Simulation summary

HfCoRhCu [Pmmm, orthorhombic]
functional: r2SCAN
field gradient Vzz (Hf): 3.74 ×10²¹ V/m²
field gradient's asymmetry (Hf): 0.16
quadrupole coupling size (Hf): 304 MHz
highest NQR line (Hf): 65.1 MHz
field gradient Vzz (Co): 4.49 ×10²¹ V/m²
field gradient's asymmetry (Co): 0.07